Simulation summary

Calculations on the (11-20) surface of trigonal HfTaNbC3 [P3m1] (4.8 Å thin film) with DFT (PBEsol) yield an avg. NN distance rNN of 2.162 Å, a z_max − z_min of the slab's atomic positions of 3.186 Å and a closest atom–atom distance of 2.089 Å.
With PBE+D3(BJ), we obtain for a 2D sheet of monoclinic HfTaSe2Te2 [Pm] (2L) an avg. NN distance rNN of 2.682 Å, a z_max − z_min of the atomic positions of 9.882 Å and an avg. interlayer spacing of 6.395 Å.
With DFT (PBEsol), we obtain for the (11-20) surface of trigonal GaAlInP3 [P3m1] (5.9 Å thin film) an avg. NN distance rNN of 2.370 Å, a z_max − z_min of the slab's atomic positions of 4.656 Å and a closest atom–atom distance of 2.321 Å.
With rev-vdW-DF2, we obtain for a 2D sheet of hexagonal In2SbCl [P-6m2] (1-layer-thick film) an avg. NN distance rNN of 2.898 Å, a z_max − z_min of the atomic positions of 3.770 Å and a cell parameter a of 4.900 Å.
With DFT (PBE), we obtain for the (100) surface of h-TiAl2 (7.9 Å thin film) an avg. NN distance rNN of 2.754 Å, a z_max − z_min of the slab's atomic positions of 6.097 Å and a closest atom–atom distance of 2.732 Å.
With DFT (PBE), we obtain for the (11-20) surface of rhombohedral Pb2CGe [R3m] (8.2 Å thin film) (remark: doubtful: the cells may differ in a second way, such as a distortion that only some of them made, so their differences needn't come from the stated change) an avg. NN distance rNN of 2.301 Å, a z_max − z_min of the slab's atomic positions of 6.115 Å and a closest atom–atom distance of 1.924 Å.
Calculations on the (001) surface of TaNi3 [Pmmn] (9.1 Å film) with DFT (PBE) yield an avg. NN distance rNN of 2.500 Å, a z_max − z_min of the slab's atomic positions of 7.326 Å and a closest atom–atom distance of 2.479 Å.
Calculations on a 2D sheet of 2H-GaS (4L) with r²SCAN+D3(BJ) yield an avg. NN distance rNN of 2.326 Å, a z_max − z_min of the atomic positions of 27.98 Å and an avg. interlayer spacing of 7.797 Å.
With r²SCAN+D3(BJ), we obtain for a 2D sheet of 1T-VS2 (1-layer-thick film) an avg. NN distance rNN of 2.339 Å, a z_max − z_min of the atomic positions of 2.901 Å and a cell parameter a of 3.178 Å.
With DFT (PBEsol), we obtain for the (001) surface of tetragonal Fe3Co2 [I4/mmm] (7.0 Å thin film) an avg. NN distance rNN of 2.398 Å, a z_max − z_min of the slab's atomic positions of 5.514 Å and a closest atom–atom distance of 2.389 Å.
Calculations on the (001) surface of monoclinic FeMoSi2 [P2_1] (14.0 Å thin film) with DFT (PBEsol) yield an avg. NN distance rNN of 2.343 Å, a z_max − z_min of the slab's atomic positions of 12.66 Å and a closest atom–atom distance of 2.256 Å.
With DFT (PBEsol), we obtain for the (100) surface of monoclinic PtCuAl2 [P2_1] (9.5 Å thin film) an avg. NN distance rNN of 2.461 Å, a z_max − z_min of the slab's atomic positions of 8.369 Å and a closest atom–atom distance of 2.399 Å.
With DFT (PBEsol), we obtain for the (111) surface of L12 Pt3Fe (4.5 Å thin film) (remark: not the ground state) an avg. NN distance rNN of 2.609 Å, a z_max − z_min of the slab's atomic positions of 2.239 Å and a closest atom–atom distance of 2.609 Å.
Calculations on the (010) surface of orthorhombic PdAuSn8 [C222] (5.8 Å thin film) with DFT (PBEsol) yield an avg. NN distance rNN of 2.757 Å, a z_max − z_min of the slab's atomic positions of 2.739 Å and a closest atom–atom distance of 2.747 Å.
With DFT-LDA, we obtain for the (110) surface of cubic PbTe [Fm-3m] (4.5 Å thin film) an avg. NN distance rNN of 2.982 Å, a z_max − z_min of the slab's atomic positions of 2.349 Å and a closest atom–atom distance of 2.982 Å.
With DFT-LDA, we obtain for the (0001) surface of hcp Fe [P6_3/mmc] (7.6 Å thin film) (remark: doubtful) an avg. NN distance rNN of 2.308 Å, a z_max − z_min of the slab's atomic positions of 5.600 Å and a closest atom–atom distance of 2.308 Å.